InGaZnO4 in a low-density amorphous state at 5.53 g/cm³, Ga atom (bonded to 4 O at 1.82 to 1.87 Å), defect-free, quenched sample 5
functional: r²SCAN
remark: such values missed their lab check; a learned potential made the glass
quadrupole coupling C_Q of ⁷¹Ga: 17.9 MHz
field-gradient asymmetry η: 0.78